First-principles data

| formula | theory | remark | log10 of the bimolecular rate constant in cm³/(molecule·s) at 100 °C (high-pressure limit) | log10 of the bimolecular rate constant in cm³/(molecule·s) at 200 °C (high-pressure limit) | log10 of the bimolecular rate constant in cm³/(molecule·s) at 300 °C (high-pressure limit) | log10 of the bimolecular rate constant in cm³/(molecule·s) at 400 °C (high-pressure limit) |
|---|---|---|---|---|---|---|
| homogeneous gas reaction in which Ti(CH3)Cl3 and AlH3 swap ligands to yield TiHCl3 and AlH2(CH3) | transition-state theory with Eckart tunneling on ωB97M-V//ωB97X-D3(BJ) | not checked against measurements; a lower saddle may exist; overstated, as the saddle lies below the reactants | -14.3 | -14.2 | -14.0 | -13.9 |